formula; system; theory; remark; result
the reaction cyclo[CH2CH2CH2CHCH]* → cyclo[CH2CH2CHCHCH]* + H* on Si-terminated HfSi(210) (axes b < c < a); -; rev-vdW-DF2; -; "C-H distance in the transition state (breaking bond) 1.69 Å; magnitude of the transition state's imaginary frequency (rigid slab) 810 cm-1; net Bader charge on the adsorbate in the transition state -0.91 e; zero-point correction to the forward barrier -0.18 eV"
non-crystalline Nb2O5; reaction Nb-O + HBr → Nb-Br + H-O of one molecule with one Nb-O bond, single 3.39 Å bond picked for low TS energy, attacked Nb 5-fold coordinated by O, leaving O 2-fold coordinated by Nb with its other bonds at 113° and 134° to this one; PBE0-D3(BJ) on r2SCAN+rVV10 geometries; "the same calculation in r2SCAN+rVV10 missed its lab check on reaction energies; a learned potential made the glass; other bonds change too; the search is unsure in glasses with a metal; the molecule falls apart with no barrier; the attacked bond doesn't fully break; counted from a lower form of the glass"; reaction energy (from the free gas and the empty glass, negative if favourable) -1.00 eV
AlH(CH3)2 on Al-precovered (14.9 nm⁻²), Al-terminated RuAl(100); slab cell with a surface area of 1.07 nm²; rev-vdW-DF2; the layer is metastable; "shortest bond from adsorbate Al to surface Al 2.65 Å; shortest bond from adsorbate H to surface Al 1.67 Å; Al-C bond length within the adsorbate 1.97 Å; Al-H bond length within the adsorbate 1.81 Å"
(101) surface of α-cristobalite SiO2 with 4.9 Q³ silanols/nm²; band of the O-H stretch of OH bonded to Si (one mode per cell) at the reacting site before the step Y-O-H* + HfCl4 → Y-O-HfCl3* + HCl (earlier: YCp3 binds at O-H and loses Cp as CpH, then H2O replaces the grafted group's Cp with OH, releasing CpH (twice)), 1.6 nm² per periodic cell; rev-vdW-DF2; "such values missed their lab check in r2SCAN+rVV10; one OH had gained or lost an atom beforehand, which the equation doesn't show"; harmonic wavenumber 3649 cm-1